First-principles data

- Rh(cod)* → Rh(cyclo[CCH2CH2CHCHCH2CH2CH])* + H* on Rh(100), cod: 1,5-cyclooctadiene: r2SCAN+rVV10//rev-vdW-DF2 (remark: the same calculation in rev-vdW-DF2 missed its lab check) activation barrier from the adsorbed reactant 0.24 eV
- amorphous Ga-Zn oxide (Ga:Zn = 2:1), Ga atom (bonded to 5 O; 3.85 Å from the defect) at an O vacancy (charge 0; the missing O was bonded to 2 Ga and 1 Zn; nearest metals Ga at 1.4 Å, Ga at 1.5 Å, Zn at 2.1 Å, Zn at 3.1 Å and Ga at 3.1 Å): r2SCAN meta-GGA (remark: such values missed their lab check; a learned potential made the glass) quadrupole coupling C_Q of ⁷¹Ga 14.4 MHz, field-gradient asymmetry η 0.64
- zinc-blende GaP (F-43m), O on P's site next to interstitial H, charge +2, Cs symmetry, local vibrational mode: the 2nd highest of 4, a bend or wag of H across its bond to O: RPBE at r2SCAN's lattice harmonic wavenumber (64-site cell, one k-point) 955 cm-1
- H2O2 adsorbate on Ir(111) with an existing adlayer of 1.9 C5H4Me per nm², 1.61 nm² cell: rev-vdW-DF2 net Bader charge on the adsorbate -0.08 e, work function change on adsorption 0.13 eV, highest harmonic wavenumber of the adsorbate 3312 cm-1
- a-InGaZnO4 (low density, 5.53 g/cc), nearest metal to an H on metal at an O vacancy holding one H (charge -1; with two electrons trapped on metals): LAK ΔSCF on r2SCAN geometries (remark: not checked against measurements; a learned potential made the glass; without the cell's charged background, about 0.2 eV higher per unit of positive charge; some sites may ionize in a larger cell; some sites aren't minima in HSE06; most sites are probably less stable than at charge +1) core-level In 3d binding-energy shift (relative to its element's mean in the defect-free film, mean over 4 sites where that is In) -0.02 eV, core-level In 3d binding-energy shift (relative to its element's mean in the defect-free film, lowest of 4 sites where that is In) -0.22 eV, core-level In 3d binding-energy shift (relative to its element's mean in the defect-free film, highest of 4 sites where that is In) 0.12 eV
- monoclinic hafnium dioxide, Ba–Cu defect pair (Ba_Hf–Cu_i), in its lowest form at each charge: HSE06 hybrid DFT (remark: not checked against measurements) relaxation volume (charge -3, Fermi level at the valence band top) 30.7 Å³, relaxation volume (charge -3, Fermi level at the conduction band bottom) 30.5 Å³, slope of the formation energy with tensile biaxial strain in the (001) plane (charge -3, Fermi level at the valence band top) -697 meV/%, slope of the formation energy with tensile strain under uniaxial stress along [100] (charge -3, Fermi level at the valence band top) -365 meV/%
- amorphous SiO2 sandwiched between TiN(001) electrodes with 1.7 additional O atoms/nm², interstitial O (1.8 Å into the amorphous SiO2 from the electrode's outer plane; nearest its centre are O at 0.0 Å, Si at 1.6 Å and Ti at 1.8 Å) in a stack: PBEsol on r2SCAN geometries (remark: atoms' shifts narrowly missed their lab check; one small model of the interface) initial-state Si 2p binding-energy shift caused by the defect (one atom 1.6 Å from the defect's centre) -0.40 eV, initial-state Ti 2p binding-energy shift caused by the defect (one atom 1.8 Å from the defect's centre) 0.37 eV, initial-state O 1s binding-energy shift caused by the defect (one atom 2.5 Å from the defect's centre) -0.51 eV, initial-state O 1s binding-energy shift caused by the defect (one atom 2.7 Å from the defect's centre) 0.00 eV, initial-state N 1s binding-energy shift caused by the defect (one atom 2.7 Å from the defect's centre) -0.07 eV, initial-state O 1s binding-energy shift caused by the defect (mean over 2 atoms 2.8 Å from the defect's centre) 0.00 eV
- hexagonal silicon carbide (P63mc), C-site Si at the C-core 30° partial (Shockley type, basal plane), 4H polytype, Burgers vector 1/3⟨1-100⟩, line along ⟨11-20⟩, glide plane (0001), core structure: glide set, with its core atoms paired along the line, one defect per 12.3 Å of line: r2SCAN meta-GGA (remark: this method missed its lab check in Si) binding energy to the dislocation (positive if they attract, Fermi level 0.44 eV above the valence band) 2.40 eV, binding energy to the dislocation (positive if they attract, Fermi level 1.85 eV above the valence band) 2.56 eV
- bare Mo(110) surface, C atom (in CO; bonded to O, and to 3 Mo of the surface) of the adsorbed product of the step CCTBA → CO* + C11H10Co2O5* (CCTBA dissociates at its Co-C bond), coverage 0.89 per nm²: r2SCAN ΔSCF on r2SCAN+rVV10 geometries (remark: its lab check passed, but had no case like this; the product may have lower forms) core-level C 1s binding energy (from the Fermi level, calibrated to one measured line) 284.51 eV
- Al(C2H5)Cp adsorbed on Al/Cu-terminated η2-CuAl(001) (axes b < c < a): rev-vdW-DF2 net Bader charge on the adsorbate -1.04 e, work function change on adsorption (one adsorbate per 1.23 nm²) -0.34 eV, highest harmonic wavenumber of the adsorbate 3050 cm-1
- aluminum nitride, Zr–Zr defect pair (Zr_Al–Zr_Al), charge +1, spin 1/2, about Cs symmetry: PBEsol on HSE06 geometries net spin on all the Al atoms 0.14 electrons, net spin on all the N atoms 0.30 electrons, net spin on all the Zr atoms 0.56 electrons
- monoclinic zirconium oxide (P21/c), Nb–Si defect pair (Nb_Zr–Si_Zr), in its lowest form at each charge: HSE06 hybrid DFT (remark: the supercell may bias an open shell's anisotropy; not checked against measurements) slope of the formation energy with tensile biaxial strain in the (001) plane (charge -1, Fermi level at the valence band top) 45 meV/%, slope of the formation energy with tensile strain under uniaxial stress along [100] (charge -1, Fermi level at the valence band top) -68 meV/%
- hexagonal lanthanum(III) oxide, substitutional Ti on the La site (Ti_La), charge 0, spin 1/2, about Cs symmetry: DD-PBE0 on HSE06 geometries net spin on all the La atoms 0.01 electrons, net spin on all the O atoms 0.09 electrons, net spin on all the Ti atoms 0.90 electrons
- Si(100)-(2×1), with one H on each dimer atom, etch step (*Si)2(*SiH)SiH + H(g) → (*Si)2SiH2 + *SiH• (H• breaking the Si-Si dimer bond; biaxially strained by +2%), 1.23 nm² cell: HSE06-D3(BJ)//r2SCAN+rVV10 with a ωB97M-V cluster correction (remark: not checked against measurements) reaction energy (from the separated reactants to the product) -1.33 eV
- bare α-quartz SiO2(0001) with a siloxane-bridged termination, one impact of a neutral 50 eV Ar atom, incident along the normal, aimed at a point 0.1 Å from the highest Si atom, on a line that passes 1.57 Å from O at the top and 1.51 Å from O 0.1 Å below the top, slab at 0 K, depths below the host's highest atom, negative above it: r2SCAN molecular dynamics (remark: one trajectory, not a mean) depth of the projectile (at 0.8 fs) -3.12 Å, depth of the projectile (at 5 fs) -2.47 Å, depth of the projectile (at 9.2 fs) -1.82 Å, depth of the projectile (at 13.6 fs) -1.18 Å, depth of the projectile (at 18.9 fs) -0.58 Å, depth of the projectile (at 20.1 fs) -0.51 Å
- interstitial O near the interface of HfO2 on Ge(001), 0.5 Å into the Ge from interface 1, the upper (001) face of Ge against HfO2, bonded to 2 Ge at charge +2, bonded to 1 Ge + 1 Hf at charge -2: r2SCAN meta-GGA (remark: one site in one model; one charge is only metastable; includes a wider rearrangement of the stack; not converged with the cell's size; the same calculation in HSE06 missed its lab check) transition level above valence band of Ge (+2/+1) -0.03 eV, transition level above valence band of Ge (+2/0) -0.12 eV, transition level above valence band of Ge (+1/0) -0.21 eV
- x = 1.75 composition of a-SiOₓ modeled by Si40O70, reaction Si-Si + HCl → Si-Cl + H-Si of one molecule with one Si-Si bond, at one 2.34 Å bond picked as typical, with the attacked Si bonded to 3 O and 1 Si, and the leaving Si to 3 O and 1 Si at angles of 102°, 115° and 120° to the bond: r2SCAN+rVV10 (remark: barely checked against measurements; the glass is a bond-switching model; other bonds change too; probably about 0.2 eV too low, to judge by coupled cluster on molecules; the highest of 2 saddles) transition-state energy (relative to the free gas and the empty glass) 1.31 eV, activation barrier (from the molecule's lowest state beside the bond) 1.55 eV
- rhombohedral perovskite lanthanum aluminum oxide, Mg–Si defect pair (Mg_Al–Si_Al), charge 0, atom: O with 1 Si at 1.75 Å, 1 Mg at 2.06 Å and 4 La at 2.53 to 2.86 Å, 1.7 Å from the defect: r2SCAN ΔSCF (remark: such values missed their lab check) core-level O 1s binding-energy shift (relative to the perfect crystal) 0.18 eV, initial-state part of the O 1s shift (relative to the perfect crystal) 0.13 eV, final-state (screening) part of the O 1s shift (relative to the perfect crystal) 0.05 eV
- 6-atom Bi nanocluster on a single-layer 1T-PtSe2 nanosheet, lowest form found, unreacted with the surface: r2SCAN+rVV10 (remark: this method missed its lab check) binding energy per atom against isolated adatoms (positive if bound) 1.52 eV, energy to detach one atom as an isolated adatom 1.77 eV, binding energy per atom against free atoms (positive if bound) 2.14 eV, energy to split into adsorbed clusters of 4 and 2 atoms 1.33 eV, energy to split into adsorbed clusters of 3 and 3 atoms 2.01 eV
- TaCl adsorbed on Si-terminated TaSi2(10-12) precovered with 5.2 Cl per nm², 1.53 nm² cell: RPBE//rev-vdW-DF2 (remark: the same calculation in rev-vdW-DF2 missed its lab check on clean surfaces; the layer rearranges into a higher form than its reference, and a lower one may exist) formation energy (against Ta(s), HCl(g) and H2(g)) -1.28 eV, change in adsorption energy from the clean surface (positive if weaker) 0.34 eV
- amorphous Ga2O3, O atom (bonded to 3 Ga; 3.78 Å from the defect) at an O vacancy with one H 2.9 Å away (charge -1; as H on metal; the missing O was bonded to 3 Ga; the metals nearest to the vacant site are Ga at 1.3 Å, Ga at 1.6 Å, Ga at 2.6 Å, Ga at 3.5 Å and Ga at 3.5 Å): HSE06 on r2SCAN geometries (remark: such values missed their lab check; a learned potential made the glass; metals trap two of the electrons) quadrupole coupling C_Q of ¹⁷O 5.13 MHz
- Ge(100)-(2×1) with SH-Ge-Ge-H dimers, all oriented the same way along the row, reaction S-H* + SiH3(NiPr2) → S-SiH3* + HNiPr2 (first ligand exchange), 1.28 nm² cell: transition-state theory on rev-vdW-DF2//r2SCAN+rVV10 (remark: r2SCAN+rVV10 missed its lab check on barriers) log10 of the rate constant of crossing the barrier in s⁻¹ (from the adsorbed state, 100 °C) 8.6, log10 of the rate constant of crossing the barrier in s⁻¹ (from the adsorbed state, 200 °C) 9.3, log10 of the rate constant of crossing the barrier in s⁻¹ (from the adsorbed state, 300 °C) 9.8, log10 of the rate constant of crossing the barrier in s⁻¹ (from the adsorbed state, 400 °C) 10.1
- amorphous gallium zinc oxide with an atomic Ga:Zn ratio of 1:5, 12 Ga atoms, defect-free, quenched sample 7: r2SCAN with semicore states (remark: such values missed their lab check; a learned potential made the glass) mean size of the quadrupole coupling C_Q of ⁷¹Ga (over all) 16.9 MHz, mean size of the quadrupole coupling C_Q of ⁷¹Ga (over the 11 bonded to 4 O) 17.0 MHz
- amorphous gallium zinc oxide with an atomic Ga:Zn ratio of 1:1, O atom (bonded to 2 Ga and 1 Zn; 3.28 Å from the defect) at an O vacancy holding one H (charge +1; as H on metal; the missing O was bonded to 1 Ga and 3 Zn; nearest metals Zn at 1.7 Å, Zn at 2.0 Å, Ga at 2.1 Å, Zn at 2.9 Å and Ga at 3.4 Å): LAK on r2SCAN geometries (remark: such values missed their lab check; a learned potential made the glass; the sign means little, as η is near 1) quadrupole coupling C_Q of ¹⁷O -4.11 MHz